Calculated properties

underdense amorphous InGaZnO₄ of density 5.24 g/cm³, O atom (neighbours Ga at 1.81 Å (which has 4 O), Ga at 1.87 Å (4 O), In at 2.23 Å (6 O)), sample 3, generated by quenching, no defect introduced, smeared by 1 eV, energy axis anchored to the peak position measured for ZnO by LAK with a full core hole on r²SCAN geometries (remark: not checked against measurements; a learned potential made the glass) → O K-edge XAS peak cross-section (1st of 2 peaks) 1.14 Mb, cross section at the 2nd of 2 maxima in the O K-edge NEXAFS 0.38 Mb
zinc-blende GeSi (space group #216), Sr(Ge) defect by hybrid DFT (HSE06) (remark: a further charge may be stable) → most positive stable charge 0.00 e
gaseous WCl5(SH), name: pentachloro(sulfanyl)tungsten by binary-encounter-Bethe (BEB) theory on Hartree-Fock orbitals with an ωB97M-V threshold (remark: not checked against measurements; Hartree-Fock's electronic state may differ from DFT's) → k_ion (Maxwellian electrons, kBT = 2 eV) 3.6e-16 m³/s, k_ion (Maxwellian electrons, kBT = 3 eV) 3.5e-15 m³/s, k_ion (Maxwellian electrons, kBT = 5 eV) 2.6e-14 m³/s, k_ion (Maxwellian electrons, kBT = 10 eV) 1.5e-13 m³/s
OH-terminated α-cristobalite SiO₂(101) bearing 4.9 single Si–OH groups per square nanometer, C atom (in C2H6NSi; bonded to 3 H and N) of the adsorbed product of the step O-SiH(NMe2)2* → O-SiH(NMeCH2)* + HNMe2 (earlier: SiH(NMe2)3 binds at O-H and loses NMe2 as HNMe2), adsorbed at a surface density of 0.61 × 10¹⁴ per cm² by PBEsol ΔSCF on r²SCAN+rVV10 geometries (remark: its lab check passed, but had no case like this; the product may have lower forms) → carbon 1s ionisation energy referred to the adsorbate-free surface's vacuum level after calibration against a single measured line 291.35 eV